Simulation summary

| formula | space group | functional | remark | top optical phonon [cm⁻¹] |
|---|---|---|---|---|
| Nd2O7Si2 | P21/c | r2SCAN | without LO-TO splitting | 1033 |
| Ba3O8Ti2V | P-3m1 | r²SCAN+U | has imaginary modes; without LO-TO splitting | 795 |
| In4MnS8Sn | R3m | r2SCAN | without LO-TO splitting | 326 |
| O11Sr4V4 | Pm | r²SCAN+U | without LO-TO splitting | 744 |
| AgHfGe2O7 | C2 | r2SCAN | has imaginary modes; without LO-TO splitting | 918 |
| CaS4Y2 | Pnma | r2SCAN | without LO-TO splitting | 340 |
| BHO9P2RbV | P21/c | r²SCAN+U | without LO-TO splitting | 3770 |
| CoCrSe2 | Pmm2 | r²SCAN+rVV10 | without LO-TO splitting | 288 |
| Ge2HfO7Sn | C2 | r2SCAN | has imaginary modes; without LO-TO splitting | 886 |
| InLaO3 | P63/mmc | r2SCAN | without LO-TO splitting | 635 |
| NiO4TiZn | Imma | r²SCAN+U | without LO-TO splitting | 697 |
| OSeSrZn | P63mc | r2SCAN | without LO-TO splitting | 604 |
| Ba3Mn2O9Pt | R-3m | r²SCAN+U | without LO-TO splitting | 690 |
| CuAl2AsSe2 | I-4m2 | r2SCAN | without LO-TO splitting | 406 |
| L12 MnNi3 | Pm-3m | r2SCAN | without LO-TO splitting | 298 |
| BaCa4Se5 | C2/m | r²SCAN+rVV10 | without LO-TO splitting | 227 |
| CrO6TbTe | P-31c | r²SCAN+U | without LO-TO splitting | 744 |
| BrGa3Li4O12Si3 sodalite | - | r2SCAN | without LO-TO splitting | 1022 |
| BrEuI | Pnma | r²SCAN+rVV10 | without LO-TO splitting | 133 |
| AlAsO6Zn2 | C2/c | r2SCAN | without LO-TO splitting | 767 |
| CaTi2O2(PO4)2 | Fdd2 | r2SCAN | without LO-TO splitting | 1139 |
| Ba2CaMg2O16Si4Sr3 | Pm | r2SCAN | has imaginary modes; without LO-TO splitting | 1020 |
| AlS4Ta | P2/m | r²SCAN+rVV10 | has imaginary modes; without LO-TO splitting | 417 |
| I2In | Pnna | r²SCAN+rVV10 | without LO-TO splitting | 193 |
| CaO5Sn2 | P-1 | r2SCAN | without LO-TO splitting | 716 |
| Ga2O4Sn | Ama2 | r2SCAN | without LO-TO splitting | 798 |
| Bi2PdRuZr2 | I-42d | r2SCAN | without LO-TO splitting | 201 |
| LT-H4Mg2Ni | - | r2SCAN | without LO-TO splitting | 1816 |
| NaTbP2S6 | P-1 | r2SCAN | without LO-TO splitting | 623 |
| Ag2F6Sn | P42/mnm | r2SCAN | has imaginary modes; without LO-TO splitting | 567 |
| CeK3O8P2 | P21/m | r²SCAN+U | has imaginary modes; without LO-TO splitting | 1104 |
| Mn2O6SnZr | R3 | r²SCAN+U | without LO-TO splitting | 722 |